Computed values

Task: estimate the r²SCAN+rVV10//rev-vdW-DF2 result for RhCp(CO) adsorbed on Rh(211) (remark: the same calculation in rev-vdW-DF2 missed its lab check; some starts fell apart, so it may be short-lived; the slab's lower magnetic state isn't used).
Answer: formation energy (against Rh(s), CH4(g), H2O(g) and H2(g)) 5.03 eV

Task: estimate the HSE result for interstitial F in amorphous In-Ga-Zn oxide (In:Ga:Zn = 1:1:2) (at a site where it rests at charge -1 as a fluoride ion, with F bonded to Zn at 2.05 Å, Zn at 2.36 Å, In at 2.53 Å, Fermi level at the conduction band minimum, against ½F2) (remark: a learned potential made the glass; not checked against measurements; one site in one model).
Answer: formation energy (charge -1) -3.04 eV

Q: What does RPBE give for an adsorbed tungsten atom on the (321) facet of bcc tungsten (in a larger cell of 144 sites, ideal cut) (remark: not checked against measurements)?
A: The formation energy (against the bulk) is 0.65 eV.

Q: What does rev-vdW-DF2 give for RuCl2(CO) on I-precovered Ru(0001) (4.9 I/nm²) (1.02 nm² cell) (remark: this method missed its lab check on clean surfaces)?
A: The formation energy (against Ru(s), CH4(g), H2O(g), HCl(g) and H2(g)) is 0.13 eV.

Q: What does optB88-vdW//rev-vdW-DF2 give for Ir(111) with adsorbed CH2NH2 (remark: the same calculation in rev-vdW-DF2 missed its lab check)?
A: The formation energy (against CH4(g), NH3(g) and H2(g)) is -0.13 eV.

Task: estimate the optB88-vdW//rev-vdW-DF2 result for Mo(111) with adsorbed CH2C(O)CHC(CH2)O (remark: the same calculation in rev-vdW-DF2 missed its lab check).
Answer: formation energy (against CH4(g), H2O(g) and H2(g)) 2.57 eV

Q: What does RPBE//rev-vdW-DF2 give for CH3CH2CH2 adsorbed on NiAl(110) exposing both Al and Ni atoms (remark: the same calculation in rev-vdW-DF2 missed its lab check)?
A: The formation energy (against CH4(g) and H2(g)) is 2.98 eV.

Task: estimate the HISS result for amorphous indium gallium zinc oxide (In:Ga:Zn = 10:1:1 in atomic ratio) with interstitial oxygen (at a site where it rests at charge 0 as a peroxide ion, with O bonded to In at 2.09 Å, In at 2.24 Å, and O bonded to Zn at 2.06 Å, In at 2.14 Å, Fermi level at the conduction band minimum, against ½O2) (remark: a learned potential made the glass; not checked against measurements, and a related check on crystals missed; a single hole may be bound too weakly; one site in one model; a lower form of another sort isn't counted).
Answer: formation energy (charge -1) 0.14 eV

Task: estimate the r²SCAN result for (N2)_i in amorphous In–Ga–Zn–O (In:Ga:Zn = 3:1:2) (at a site beside a void where it rests at charge 0 as an N2 molecule, with N bonded to Zn at 2.18 Å, and N bonded to Zn at 2.28 Å, Fermi level at the conduction band minimum, against N2 gas) (remark: a learned potential made the glass; not checked against measurements; without dispersion; one site in one model).
Answer: formation energy (charge 0) 1.13 eV

Q: What does optB88-vdW//rev-vdW-DF2 give for Ti(cyclo[CCHCHCHCHCH]) adsorbed on N/Ti-terminated TiN(100) (remark: the same calculation in rev-vdW-DF2 missed its lab check)?
A: The formation energy (against Ti(s), CH4(g) and H2(g)) is 6.80 eV.

Task: estimate the HSE result for interstitial F in amorphous InGaZnO4 of low density (5.24 g/cm³) (at a site where it rests at charge -1 as a fluoride ion, with F bonded to Ga at 2.11 Å, In at 2.17 Å, In at 2.25 Å, Fermi level at the conduction band minimum, against ½F2) (remark: a learned potential made the glass; not checked against measurements; one site in one model).
Answer: formation energy (charge -1) -2.84 eV

Task: estimate the optB88-vdW//rev-vdW-DF2 result for Ta(HBr)NBr2 on N-terminated ε-TaN(10-11) (remark: the same calculation in rev-vdW-DF2 missed its lab check; some starts fell apart, so it may be short-lived).
Answer: formation energy (against Ta(s), HBr(g), NH3(g) and H2(g)) -6.04 eV

Q: What does rev-vdW-DF2 give for Mo((CH3)3CN)2(CH3NCH2)(N(CH3)2) adsorbed on Si-terminated tetragonal MoSi2(112) (remark: this method missed its lab check)?
A: The formation energy (against Mo(s), CH4(g), NH3(g) and H2(g)) is 8.00 eV.

Q: What does rev-vdW-DF2 give for adsorbed RuH(PF3) on the Ru/Si-terminated (110) surface of CsCl-type RuSi (remark: this method missed its lab check)?
A: The formation energy (against Ru(s), HF(g), PH3(g) and H2(g)) is -1.93 eV.

Task: estimate the DD-PBE0 result for interstitial F in amorphous In-Ga-Zn oxide (In:Ga:Zn = 4:2:3) (at a site where it rests at charge -1 as a fluoride ion, with F bonded to Zn at 2.03 Å, In at 2.16 Å, In at 2.30 Å, Fermi level at the conduction band minimum, against ½F2) (remark: a learned potential made the glass; not checked against measurements; one site in one model).
Answer: formation energy (charge -1) -4.14 eV

Q: What does HSE06 (relaxed in HSE06) give for amorphous indium gallium zinc oxide (In:Ga:Zn = 2:1:2 in atomic ratio) with interstitial hydrogen (mean over sites, Fermi level at the conduction band minimum, against ½H2) (remark: a learned potential made the glass; not checked against measurements; some of its traps are shallow in r2SCAN, and may ionise in a larger cell)?
A: The formation energy (charge -1) is 0.59 eV.

Task: estimate the optB88-vdW//rev-vdW-DF2 result for adsorbed CH3CH2C on the Si-terminated (011) facet of PtSi (axes chosen so that b < a < c) (remark: the same calculation in rev-vdW-DF2 missed its lab check; the surface itself rearranges).
Answer: formation energy (against CH4(g) and H2(g)) 2.94 eV

Task: estimate the optB88-vdW//rev-vdW-DF2 result for CH2CNCH2 adsorbed on Cu(111) (remark: the same calculation in rev-vdW-DF2 missed its lab check).
Answer: formation energy (against CH4(g), NH3(g) and H2(g)) 4.73 eV

Task: estimate the DD-PBE0 result for amorphous indium gallium zinc oxide (In:Ga:Zn = 1:3:6 in atomic ratio) with interstitial oxygen (at a site where it rests at charge 0 as a peroxide ion, with O bonded to Zn at 1.96 Å, Zn at 1.98 Å, and O bonded to Zn at 2.01 Å, Zn at 2.07 Å, Fermi level at the conduction band minimum, against ½O2) (remark: a learned potential made the glass; not checked against measurements, and a related check on crystals missed; one site in one model).
Answer: formation energy (charge -2) -2.34 eV

Task: estimate the r²SCAN+rVV10//rev-vdW-DF2 result for Pt(111) with adsorbed CH3CH2C (remark: the same calculation in rev-vdW-DF2 missed its lab check).
Answer: formation energy (against CH4(g) and H2(g)) 1.37 eV

Q: What does optB88-vdW//rev-vdW-DF2 give for RhCl(PF3) adsorbate on Si-terminated RhSi(011) with the MnP structure (lattice axes b < a < c) (remark: the same calculation in rev-vdW-DF2 missed its lab check)?
A: The formation energy (against Rh(s), HCl(g), HF(g), PH3(g) and H2(g)) is -4.02 eV.

Task: estimate the rev-vdW-DF2 result for CHCHC adsorbed on HfN(100) exposing both Hf and N atoms (remark: this method missed its lab check; the program warned about an electronic state).
Answer: formation energy (against CH4(g) and H2(g)) 4.28 eV

Q: What does r²SCAN+rVV10//rev-vdW-DF2 give for Ni(111) with adsorbed CH2 (remark: the same calculation in rev-vdW-DF2 missed its lab check)?
A: The formation energy (against CH4(g) and H2(g)) is 0.91 eV.

Q: What does RPBE//rev-vdW-DF2 give for Al(CH3)2Cl2 adsorbed at the Al-terminated γ-TiAl(110) surface (remark: the same calculation in rev-vdW-DF2 missed its lab check; some starts fell apart, so it may be short-lived)?
A: The formation energy (against Al(s), CH4(g), HCl(g) and H2(g)) is -1.49 eV.

Task: estimate the HISS result for one absorbed water molecule (undissociated or split into a hydroxyl pair) in an amorphous oxide with cation ratio In:Ga:Zn = 3:2:1 (at a site beside a void where it rests at charge 0 as two hydroxyls, with O bonded to Ga at 1.85 Å, In at 2.07 Å, and O bonded to Ga at 1.98 Å, In at 2.22 Å, In at 2.53 Å, Fermi level at the conduction band minimum, against water vapour) (remark: a learned potential made the glass; not checked against measurements, and a related check on crystals missed; without dispersion; one site in one model).
Answer: formation energy (charge 0) -0.60 eV

Task: estimate the r²SCAN+rVV10//rev-vdW-DF2 result for adsorbed CHC on Al-terminated RuAl(100) (remark: the same calculation in rev-vdW-DF2 missed its lab check).
Answer: formation energy (against CH4(g) and H2(g)) 3.90 eV

Q: What does HSE give for oxygen vacancy near the interface of silicon (110) with SiO2 (3.5 Å into the amorphous SiO2 from interface 1, at a site bonded to 2 Si, Fermi level at the VBM of Si, against O2 molecules) (remark: one site in one model; not checked against measurements)?
A: The formation energy (charge +1) is 7.42 eV and the formation energy (charge 0) is 5.65 eV.

Q: What does rev-vdW-DF2 give for SiIN(C(CH3)(NCH3))(CH3)* on Ni-terminated δ-Ni2Si(100) (b < a < c setting) (remark: this method missed its lab check; an adsorbate has partly split)?
A: The formation energy (against CH4(g), NH3(g), SiH4(g), HI(g) and H2(g)) is 0.63 eV.

Q: What does rev-vdW-DF2 give for CCHNC adsorbed on CoSi(100) exposing both Co and Si atoms (remark: this method missed its lab check)?
A: The formation energy (against CH4(g), NH3(g) and H2(g)) is 5.13 eV.

Task: estimate the HSE result for V_O near the interface of orthorhombic Hf0.5Zr0.5O2 with its (100) face on amorphous SiO2 (0.7 Å into the orthorhombic Hf0.5Zr0.5O2 from interface 1, at a site bonded to 1 Hf + 1 Zr, Fermi level at the VBM of orthorhombic Hf0.5Zr0.5O2, against O2 molecules) (remark: one site in one model; not checked against measurements).
Answer: formation energy (charge +2) -2.86 eV, formation energy (charge +1) 1.56 eV and formation energy (charge 0) 6.44 eV

Q: What does RPBE//rev-vdW-DF2 give for adsorbed HCO on Si-terminated NbSi2(10-12) (remark: the same calculation in rev-vdW-DF2 missed its lab check)?
A: The formation energy (against CH4(g), H2O(g) and H2(g)) is 1.92 eV.

Q: What does r²SCAN+rVV10//rev-vdW-DF2 give for NH adsorbed on Co(0001) (remark: the same calculation in rev-vdW-DF2 missed its lab check)?
A: The formation energy (against NH3(g) and H2(g)) is -0.19 eV.